Computed values

Hf$_{2}$Ti$_{3}$CN$_{4}$ (R$\bar{3}$m), Zr dopant on a Hf site (Zr$_{Hf}$), 25% Zr-doped by SCAN => N(E) within ~0.4 eV of E$_{F}$ 0.362 states/eV per atom